Calculated properties

## Mn<sub>8</sub>CrVAl<sub>6</sub> (I4/mmm)
PET-OMat-S (machine-learned potential) results
enthalpy of formation: -0.26 eV/atom

## Ga<sub>2</sub>CuSbS<sub>2</sub> (I-4m2)
r2SCAN meta-GGA results
enthalpy of formation: -0.43 eV/atom

## NiPtZr<sub>3</sub>Hf<sub>3</sub> (R3)
r²SCAN+rVV10 results
enthalpy of formation: -0.30 eV/atom

## CaReSb2 (P4/nmm)
PET-OMat-S (machine-learned potential) results
enthalpy of formation: -0.15 eV/atom

## Cd<sub>2</sub>Y (Cmcm)
r2SCAN meta-GGA results
enthalpy of formation: -0.31 eV/atom

## WMnZn<sub>2</sub>O<sub>6</sub> (P2<sub>1</sub>/c)
r2SCAN meta-GGA results
remark: doubtful: it includes the strain energy of another functional's geometry
enthalpy of formation: -1.96 eV/atom

## Sn<sub>4</sub>NiAuPd<sub>4</sub> (Pm)
DFT-LDA results
remark: doubtful: it includes the strain energy of another functional's geometry
enthalpy of formation: -0.37 eV/atom

## NaVBr6 (F-43m)
PET-OMat-S (machine-learned potential) results
enthalpy of formation: -0.96 eV/atom

## Sn<sub>3</sub>Se<sub>2</sub>Te (P-3m1), started as P-3m1
PET-OMAD-S (machine-learned potential) results
remark: doubtful: it includes the strain energy of another functional's geometry
enthalpy of formation: -0.39 eV/atom

## Cd<sub>8</sub>La<sub>2</sub>SrBa<sub>5</sub> (I4/mmm)
r²SCAN+SOC results
remark: doubtful: it includes the strain energy of another functional's geometry
enthalpy of formation: -0.35 eV/atom

## Al<sub>6</sub>TiCo (P-6m2)
MACE-MPA-0 (machine-learned potential) results
enthalpy of formation: -0.20 eV/atom

## CoScNa<sub>2</sub>O<sub>4</sub> (P2/m)
HSE06 hybrid DFT results
enthalpy of formation: -2.23 eV/atom